DFT results

1. W_Ti at the coincidence-site interface between C54 TiSi₂(001) and bcc-Ta(110), most stable site, one solute atom per 1.18 nm², matched at 6:15 surface cells, rotated by 10.7°, Ta strained by 1.6% and 0.2%, with a the shortest axis and c the longest: r2SCAN meta-GGA (remark: an idealized interface, with no sites tried inside the Ta) shortest W–Si interatomic distance involving the solute 2.55 angstrom, shortest W–Ta interatomic distance involving the solute 2.97 angstrom, shortest W–Ti interatomic distance involving the solute 3.07 angstrom, Bader charge of the W solute -0.07 e, Voronoi cell volume of the W solute 14.5 Å^3
2. W incorporated on the Ti sublattice where C54-type TiSi₂(001) coherently joins O-terminated low-quartz SiO₂(0001), most favourable site, one solute atom every 0.59 nm², surface cells coinciding 1:1, rotation angle 0.1°, SiO₂ strained -2.9%/-3.4%, a-shortest, c-longest axis setting: r2SCAN meta-GGA (remark: an idealized interface, with no sites tried inside the SiO2) shortest W–Si interatomic distance involving the solute 2.53 angstrom, shortest W–Ti interatomic distance involving the solute 3.13 angstrom, Bader charge of the W solute 0.11 e, Voronoi cell volume of the W solute 14.0 Å^3